Calculated properties

| crystal | space group | system | theory | remark | atomic p spin population ρp (PAW sphere) [electrons] |
|---|---|---|---|---|---|
| β-Si3N4 | P63/m | vacancy of N next to interstitial H, charge +1, spin 1/2, on the N site with 3 Si at a mean 1.73 Å, about Cs symmetry, nucleus: N with 3 Si at 1.71 to 1.74 Å, 3.8 Å from the atom with the most spin, mean of 2 alike | HSE06 hybrid DFT | this charge is never the stable one | 0.015 |
| monoclinic HfO2 | P21/c | Ru on Hf's site, charge +2, spin 1, about C1 symmetry, nucleus: O with 1 Ru at 1.85 Å and 2 Hf at 2.25 to 2.26 Å, 1.85 Å from the atom with the most spin | HSE06 hybrid DFT | - | 0.151 |
| α-quartz silica | - | (Ge_Si–C_Si) defect complex, charge -1, spin 1/2, about C1 symmetry, nucleus: O with 1 Si at 1.58 Å and 1 Ge at 1.80 Å, 1.8 Å from the atom with the most spin | HSE06 hybrid DFT | this charge is never the stable one | 0.017 |
| sinoite (disilicon dinitride oxide) | - | (H_i–H_i) defect complex, charge +1, spin 1/2, about C1 symmetry, nucleus: N with 3 Si at 1.72 to 1.73 Å, 2.46 Å from the atom with the most spin | HSE06 hybrid DFT | this charge is never the stable one | 0.033 |
| α-aluminum oxide | R-3c, #167 | (V_Al–C_Al) defect complex, charge 0, spin 1, about C1 symmetry, nucleus: O with 3 Al at 1.87 to 1.99 Å, with the most spin | HSE06 hybrid DFT | the ground state is unsure | 0.644 |
| HfZrO4 | Pc | Sb on Hf's site, polar orthorhombic phase, Hf and Zr in alternate (001) planes, charge -2, spin 1/2, about C1 symmetry, nucleus: O with 2 Zr at 2.00 to 2.23 Å and 1 Hf at 2.11 Å, 2.23 Å from the atom with the most spin | HSE06 hybrid DFT | this charge is never the stable one; a lower, rearranged state exists | 0.014 |
| IGZO | P2/m, #10 | (N_O–Li_Zn) defect complex, Ga and Zn ordered in rows, charge +3, spin 1/2, on the O site with 2 Ga and 2 Zn at a mean 1.99 Å, about C1 symmetry, nucleus: O with 1 N at 1.32 Å and 2 In at 2.22 to 2.46 Å, 1.32 Å from the atom with the most spin | HSE06 hybrid DFT | - | 0.147 |
| monoclinic gallium(III) oxide | - | As_O center, charge +2, spin 1/2, on the O site with 3 Ga at a mean 1.91 Å, about C1 symmetry, nucleus: O with 3 Ga at 1.86 to 1.96 Å, 2.66 Å from the atom with the most spin | HSE06 hybrid DFT | this charge is never the stable one | 0.058 |
| monoclinic zirconium dioxide | - | V_Zr center, charge -1, spin 1/2, about C1 symmetry, nucleus: O with 1 O at 1.31 Å and 2 Zr at 2.20 to 2.39 Å, 1.31 Å from the atom with the most spin | HSE06 hybrid DFT | the state is in doubt | 0.258 |
| bixbyite In2O3 | Ia-3 | Sn on In's site next to a vacancy of In, charge -1, spin 1/2, on the In site with 6 O at a mean 2.18 Å and the In site with 6 O at a mean 2.19 Å, about C1 symmetry, nucleus: O with 4 In at 2.17 to 2.26 Å, 2.73 Å from the atom with the most spin | HSE06 hybrid DFT | this charge is never the stable one | 0.044 |